Q: What does r²SCAN give for FeRe2B6 (space group P63/mmc)?
A: The density is 10.56 g/cm³, the energy above competing phases is 26 meV/atom, the cohesive energy is 6.66 eV/atom and the states at Fermi level is 0.19 per eV per atom.

Task: estimate the a learned potential, on a structure that the potential relaxed and DFT didn't result for Zr2CN4 (space group P-3m1).
Answer: volume by a learned potential, on a structure that it relaxed and DFT didn't 12.39 Å³ per atom, formation energy by a learned potential, on a structure that it relaxed and DFT didn't -1.138 eV per atom and energy above rivals by a learned potential, on a structure that it relaxed and DFT didn't -1 meV per atom

Q: What does HSE06 give for MoCaO3 (space group P-1)?
A: The theoretical band gap is 1.1 eV.

Q: What does r2SCAN+rVV10 give for NbSbSe4 (space group C2/c)?
A: The formation energy is -0.6 eV/atom.

Q: What does HSE06 give for Na2Si2O5·10H2O (space group C2)?
A: The theoretical band gap is 6.4 eV.

Q: What does r²SCAN give for Sn6Rh2Ge (space group P-3m1)?
A: The density is 7.46 g/cm³, the energy above competing phases is 26 meV/atom, the cohesive energy is 4.06 eV/atom and the states at Fermi level is 0.27 per eV per atom.

Q: What does HSE06 fit to orders, Monte Carlo give for VCaO3 (space group P4mm) (transition: Néel)?
A: The Néel temperature by the fit to orders in HSE06 is 56 K.

Task: estimate the HSE06 result for Sb5B22N22H2Br7F2 (space group P1).
Answer: theoretical least direct gap 1.49 eV

Task: estimate the r2SCAN+rVV10 result for ReO2 (space group Pbcn).
Answer: theoretical band gap 0.2 eV

Task: estimate the r2SCAN+U result for AgCoSe2O6 (space group P21/c).
Answer: volume 13 Å³/atom

Q: What does r2SCAN+U give for W6MnCo5Li2Na6O28 (space group Cm)?
A: The formation energy is -2.0 eV/atom.

Q: What does HSE06 give for K8SrCaW4ReO20(AsO4) (space group P1)?
A: The volume is 19 Å³/atom.

Q: What does r²SCAN give for Cu2NdO4 (space group C2/c)?
A: The formation energy is -1.8 eV/atom.

Task: estimate the r²SCAN result for Co3ScBa (space group P3m1) (remark: the magnetic order is undecided).
Answer: largest atomic moment 1.91 μB, magnetisation 0.38 T, size of the spin polarisation at Fermi level 46 % and lead of parallel spins over the best other order 1 meV per magnetic atom

Task: estimate the r2SCAN+rVV10 result for HfInBiSe (space group P3m1).
Answer: density 9.17 g/cm³, energy above competing phases 216 meV/atom, cohesive energy 4.14 eV/atom and states at Fermi level 0.63 per eV per atom

Q: What does r2SCAN+U give for AlMo2B3O9 (space group P321)?
A: The density is 4.65 g/cm³ and the energy above competing phases is 15 meV/atom.